Simulation summary

crystal & system & functional & distance between the Mo-Mo neighbours that the load stretches most (at the highest stress) [Å] & radius of the largest void, to the nearest nucleus (at the highest stress) [Å] & largest lateral slip between neighbouring atoms (at the highest stress) [Å] \\
\hline
Re substituting for Mo at the Σ9 (114)[1-10] symmetric tilt grain boundary in bcc Mo & Re boundary coverage Γ = 1/(0.21 nm²), extension normal to the boundary at 0 K with the in-plane lattice clamped, bicrystal with 36 sites, least width 4.5 Å and 14 Å between adjacent boundaries, its length with clean boundaries defining zero strain & r2SCAN meta-GGA & 4.10 & 2.4 & 0.2 \\